Calculated properties

Q: What does AM05 give for cubic Cs₂YAgF₆ (No. 225) ((110) in-plane biaxial strain of +4.5%)?
A: The mean electron mass is 0.60 electron masses.

Q: What does DFT-r2SCAN give for tetragonal Pb₂AlTaO₆ (No. 123) (remark: doubtful)?
A: The mean electron mass is 0.44 electron masses.

Q: What does DFT (LDA) give for Cd4HgTe5 (Imm2) (+1.5% uniaxial strain along [100], other dimensions held)?
A: The mean electron mass is 0.03 electron masses.

Task: estimate the SCAN result for tetragonal K₂TaSbO₆ (No. 123).
Answer: mean electron mass 0.25 electron masses

Task: estimate the DFT-PBEsol result for rhombohedral TlSbO₃ (No. 148) (remark: doubtful).
Answer: mean electron mass 1.80 electron masses

Q: What does GLLB-SC give for trigonal ordered HfS₀.₅Se₁.₅ (No. 156)?
A: The mean electron mass is 0.49 electron masses.

Task: estimate the mBJ result for Ag2PbGeTe4 (Ama2).
Answer: mean electron mass 1.29 electron masses

Q: What does r2SCAN+SOC give for trigonal ScSbTe₃ (No. 156) (remark: doubtful)?
A: The mean electron mass is 1.74 electron masses.

Q: What does DFT-PBE give for rhombohedral ScZnAlO₄ (No. 160) ((0001) in-plane biaxial strain of -1.5%)?
A: The mean electron mass is 0.42 electron masses.

Task: estimate the DFT-PBEsol result for monoclinic ordered ZnGa₀.₅Al₁.₅O₄ (No. 8) (+1% axial strain in the [010] direction).
Answer: mean electron mass 0.30 electron masses

Task: estimate the DFT-PBEsol result for trigonal BeZn₃S₄ (No. 156) ((112̄0) in-plane biaxial strain of -1%).
Answer: mean electron mass 0.21 electron masses

Task: estimate the DFT-PBEsol result for monoclinic lanthanum pyrosilicate (No. 11) (+1.5% (001) biaxial strain, out-of-plane dimension fixed) (remark: doubtful: two programs disagree under PBEsol).
Answer: mean electron mass 0.77 electron masses

Task: estimate the DFT-PBE result for monoclinic Al₆P₂As₃Sb (No. 8).
Answer: mean electron mass 0.18 electron masses

Task: estimate the rev-vdW-DF2 result for monoclinic ordered Sn₀.₂₅Ge₀.₇₅O (No. 6).
Answer: mean electron mass 0.59 electron masses

Q: What does DFT (LDA) give for monoclinic zirconium oxide?
A: The mean electron mass is 1.33 electron masses.

Task: estimate the DFT-r2SCAN result for rhombohedral ordered W₀.₅Mo₀.₅S₂ (No. 160) ((0001) in-plane biaxial strain of +1.5%).
Answer: mean electron mass 0.62 electron masses

Q: What does DFT-r2SCAN give for rhombohedral ScAl₂GaO₆ (No. 146)?
A: The mean electron mass is 0.49 electron masses.

Q: What does PBE+D3(BJ) give for trigonal ordered InSe₀.₇₅S₀.₂₅ (No. 156) (+1% axial strain in the [11̄00] direction)?
A: The mean electron mass is 0.07 electron masses.

Q: What does DFT-r2SCAN give for monoclinic ordered Mg₀.₂₅Cd₀.₁₂₅Zn₀.₆₂₅O (No. 8)?
A: The mean electron mass is 0.24 electron masses.

Task: estimate the DFT-r2SCAN result for cubic cesium thallium trichloride (No. 225) (+2% uniaxial deformation along [110], cell otherwise fixed) (remark: doubtful).
Answer: mean electron mass 0.32 electron masses

Task: estimate the DFT-PBEsol result for tetragonal BaPbHf₂O₆ (No. 123) ((110) in-plane biaxial strain of +2.25%) (remark: doubtful).
Answer: mean electron mass 0.45 electron masses

Q: What does DFT-PBE give for hexagonal Y₃CdAlS₇ (No. 173) ((0001) in-plane biaxial strain of +0.75%)?
A: The mean electron mass is 0.57 electron masses.

Q: What does DFT-PBEsol give for cubic ordered Ba₀.₅Ca₀.₅TiO₃ (No. 225)?
A: The mean electron mass is 0.55 electron masses.

Task: estimate the DFT-PBEsol result for orthorhombic ordered Ge₀.₂₅Si₀.₇₅O₂ (No. 42) (P = 6 GPa).
Answer: mean electron mass 0.64 electron masses